formula & space group & system & theory & density of states within about 0.4 eV of the Fermi energy [states/eV per atom] \\
\hline
CeNiZn & P-62m & neutral Ni vacancy (6-fold site), 27-atom cell & PBEsol & 2.332 \\
Co$_{2}$HfSi$_{2}$ (cobalt hafnium silicide) & I4/mmm & Si-site Au (Au$_\text{Si}$), 1 in 10 & OFR2 & 0.569 \\
Si$_{7}$C$_{5}$Ge$_{2}$ & Imm2 & Ge-site Sn (Sn$_\text{Ge}$), 1 in 4 & PBEsol & 0.153 \\
intermetallic Sc$_{8}$PdCu$_{2}$ & C2/m & neutral Cu-on-Sc antisite defect (Cu$_\text{Sc}$) (site 1 of 4), 33-atom cell & HISS & 0.505 \\